Calculated properties

Within binary-encounter-Bethe (BEB) theory on Hartree-Fock orbitals with an ωB97M-V threshold, gaseous Hf(NH2)3(NMe2) (name: triamido(dimethylamido)hafnium) (remark: not checked against measurements; Hartree-Fock's electronic state may differ from DFT's) is found to have a ⟨σ_ion v⟩ for Maxwellian electrons at kT_e = 2 eV of 7.2e-16 m³/s, a ⟨σ_ion v⟩ for Maxwellian electrons at kT_e = 3 eV of 4.8e-15 m³/s, a ⟨σ_ion v⟩ for Maxwellian electrons at kT_e = 5 eV of 2.8e-14 m³/s and a ⟨σ_ion v⟩ for Maxwellian electrons at kT_e = 10 eV of 1.4e-13 m³/s.

Within binary-encounter-Bethe (BEB) theory on Hartree-Fock orbitals with an ωB97M-V threshold, gaseous InBr3(thf) (name: tribromo(tetrahydrofuran)indium) (remark: not checked against measurements) is found to have a ⟨σ_ion v⟩ for Maxwellian electrons at kT_e = 2 eV of 7.3e-16 m³/s, a ⟨σ_ion v⟩ for Maxwellian electrons at kT_e = 3 eV of 6e-15 m³/s, a ⟨σ_ion v⟩ for Maxwellian electrons at kT_e = 5 eV of 3.8e-14 m³/s and a ⟨σ_ion v⟩ for Maxwellian electrons at kT_e = 10 eV of 1.9e-13 m³/s.